Simulation summary

compound  space group  system  functional  result
Rb3KH2F2  I4/mmm  neutral H vacancy, 32-atom cell  DFT-PBEsol  net μ_spin per cell 1 μ_B; largest atomic spin magnetic moment 0.018 μ_B
B2 CoFe (110)  -  15.8 Å film  DFT-PBEsol  nearest-neighbor distance averaged over all atoms 2.399 Å; distance between the top and bottom atomic planes of the slab 13.92 Å; minimum interatomic distance 2.326 Å
cubic gallium arsenide  -  Hg on the Ga site (Hg_Ga), 1 in 16  DFT (LDA)  calculated HOMO-LUMO energy gap ΔEHL 0.000 eV
cubic Li2ZnGe (110)  F-43m, no. 216  6.5 Å film  DFT-PBEsol  DOS within ~0.2 eV of EF 0.346 states/eV per atom